| formula | symmetry | theory | calculated minimum direct band gap [eV] |
|---|---|---|---|
| InO | I4/mmm | revTPSS | 0.63 |